DFT-PBEsol run on hexagonal In3Hf5 (P63/mcm) finished: D(E) averaged from about 0.4 eV below to about 0.4 eV above E_F = 0.859 states/eV per atom
optPBE-vdW run on rhombohedral InSrB2O6 (R-3), lead incorporated on the indium sublattice (PbIn), 1 of 4 replaced finished: D(E) averaged from about 0.4 eV below to about 0.4 eV above E_F = 0.429 states/eV per atom
DFT-r2SCAN run on La2Ir4CuP3 (P-4m2) finished: D(E) averaged from about 0.4 eV below to about 0.4 eV above E_F = 0.379 states/eV per atom
DFT-HSE06 run on hexagonal TaMo2TiS8 (P-6m2) finished: D(E) averaged from about 0.4 eV below to about 0.4 eV above E_F = 0.209 states/eV per atom
DFT-r2SCAN run on tetragonal Al2Co9Nb (P4/mmm), neutral niobium-on-aluminum antisite (NbAl), 48-site supercell finished: D(E) averaged from about 0.4 eV below to about 0.4 eV above E_F = 0.800 states/eV per atom, spin polarization P close to the Fermi level = -69.88 %, total spin magnetic moment of the cell = 38.21 μB, largest local spin magnetic moment μ_spin = 1.602 μB
v2-sregTM run on triclinic Ga2Au8Sc (P-1) finished: D(E) averaged from about 0.4 eV below to about 0.4 eV above E_F = 0.289 states/eV per atom
DFT-r2SCAN run on hexagonal SnZrHfN (P-6m2), neutral zirconium-on-hafnium antisite (ZrHf), 32-site supercell finished: D(E) averaged from about 0.4 eV below to about 0.4 eV above E_F = 0.423 states/eV per atom
r2SCAN-L run on tetragonal Zr6HfMg (P4/mmm), neutral magnesium-on-zirconium antisite (MgZr) (next to 4 Hf and 8 Zr), 32-site supercell finished: D(E) averaged from about 0.4 eV below to about 0.4 eV above E_F = 1.217 states/eV per atom